DFT results

| Formula | System | Method | Remark | Result |
|---|---|---|---|---|
| hydroxylated α-cristobalite SiO₂(101) (single silanols, 4.9 OH/nm²) | band of the antisymmetric N-H stretch of NH2 bonded to Hf (one mode per cell) at the reacting site after the step O-HfCl3* + NH3 → O-HfCl2(NH2)* + HCl (earlier: HfCl4 binds at O-H and loses Cl as HCl), 1.6 nm² per periodic cell | GGA-PBEsol | such values missed their lab check in r2SCAN+rVV10; the product may have lower forms | harmonic wavenumber 3479 cm-1 |
| otherwise H-covered Si(110) | band of the rock of CH3 bonded to Si (mixed with the wag of SiH2 bonded to C and Si; Si-C stretch of CH3 bonded to Si; the lower in wavenumber of 2 such; one mode per cell) at the reacting site before the step SiH2CH3* → SiH* + CH4(g) (at two bonded surface atoms (Si-SiH2CH3 and Si-H)), 1.3 nm² cell | r2SCAN+rVV10 | - | harmonic wavenumber 670 cm-1; harmonic wavenumber with D in place of H 497 cm-1 |